Computed values

rhombohedral Pb₅S₂Se₃ (R3̄m, No. 166)
functional: optB88-vdW
remark: doubtful: it includes the strain energy of another functional's geometry
formation energy: -0.64 eV/atom

rhombohedral PbGe₂Si₃N₈ (R3̄m, No. 166)
functional: PET-OMat-S+D3(BJ) (machine-learned potential)
formation energy: -0.33 eV/atom

tetragonal Ba₂AuCu (P4/mmm, No. 123)
functional: rev-vdW-DF2
remark: doubtful: it includes the strain energy of another functional's geometry
formation energy: -0.35 eV/atom

cubic ScZnIn (F4̄3m, No. 216)
functional: WC
formation energy: -0.36 eV/atom

orthorhombic PbCd₄Te₄Se (Imm2, No. 44)
functional: SCAN
remark: doubtful: it includes the strain energy of another functional's geometry
formation energy: -0.44 eV/atom

cubic TiNiCuIn (F4̄3m, No. 216)
functional: DFT-LDA
formation energy: -0.31 eV/atom

monoclinic MgBe₂Te₃ (Cc, No. 9)
functional: PET-OMAD-S (machine-learned potential)
formation energy: -0.47 eV/atom

Mg3ZnO (Pm-3m)
functional: r2SCAN meta-GGA
formation energy: -0.99 eV/atom

MnCoNi3 (Cm)
functional: DFT (PBEsol)
formation energy: 0.01 eV/atom

orthorhombic LiGeNO (Pmmn, No. 59)
functional: RPA@r2SCAN
formation energy: -1.14 eV/atom

monoclinic Cu₂AgZn (Pm, No. 6)
functional: BEEF-vdW
formation energy: 0.01 eV/atom

beta-MoO₃
functional: r2SCAN meta-GGA
formation energy: -2.07 eV/atom
lab value: MoO3 (Pnma): formation enthalpy -181.5 kcal/mol